[r²SCAN] Pca2₁ Hf0.5Zr0.5O2 with 3.12% Pb on cation sites, compensated by vacancies on 1.56% of O sites, zero stress, single Zr16Hf15PbO63 SQS, single domain, axis 1 ∥ long axis, axis 3 ∥ P (fluorite reference) (remark: not checked against measurements): e33 = -1.28 C m⁻², e31 = -1.88 C m⁻², e32 = -1.74 C m⁻², e15 = -0.30 C m⁻², e24 = 0.66 C m⁻²
[r2SCAN + defect scattering theory] ruthenium monosilicide [Pm-3m], Cl incorporated on the Si sublattice (remark: not checked against measurements; may not be converged with the cell's size): residual resistivity per atomic percent in the dilute limit = 22.7 μΩ cm per at.%
[RPBE//rev-vdW-DF2] SiClF3 adsorbed on Si-terminated TaSi2(10-12) (remark: the same calculation in rev-vdW-DF2 missed its lab check): E_ads (negative if bound) = 0.11 eV, E_f (vs. HF(g), SiH4(g), HCl(g), H2(g)) = -4.05 eV
[DFT-LDA] perovskite SrTiO3 with 1 La for Sr and 1 Al for Ti in 4 formula units, lowest arrangement found, (111) film at 0% biaxial strain, space group P1, pseudocubic axes a ≤ b ≤ c, single domain at 0 K and fixed strain (remark: the same calculation in r2SCAN+rVV10 missed its lab check; functionals disagree on how polar it is; for one orientation of the dopants; the cell is polar, so this may be a frozen ferroelectric's response; r2SCAN+rVV10 missed a lab check of how strain shifts anatase's soft mode; omits the quantum motion that keeps real SrTiO3 non-polar): induced out-of-plane polarisation at a field of 1 MV/cm, in the softer sense = 9.14 μC/cm2, energy stored per unit volume at a through-thickness field of 1 MV/cm of the softer polarity = 4.48 J/cm³
[r2SCAN with semicore states] amorphous 1:3:2 indium-gallium-zinc oxide, Ga atom (bonded to 4 O at 1.85 to 1.97 Å), pristine, quenched model 4 (remark: such values missed their lab check; a learned potential made the glass): ⁷¹Ga NMR quadrupolar coupling parameter C_Q = -22.3 MHz
[r2SCAN+rVV10] MeSH adsorbed on bare θ-TaN(0001), ending in Ta, undissociated, 1.12 molecules/nm² (remark: this method missed its lab check; the surface is metastable, as it has a lower form; at best metastable, as a reacted form is lower in r2SCAN+rVV10): adsorption energy E_ads (negative = exothermic) = -2.32 eV
[PBEsol on rescaled r2SCAN geometries] molybdenum disilicide [I4/mmm], free-standing (110) slab, 0.23 nm thick,, 1 monolayer: Fermi-level DOS per atom = 0.729 states/(eV atom)
[ωB97M-V//ωB97X-D3(BJ)] gaseous Ni(CO)(CNMe), name: carbonyl(methyl isocyanide)nickel (remark: not checked against measurements): adiabatic electron affinity Eea = 0.28 eV, vertical photodetachment energy of the anion = 0.89 eV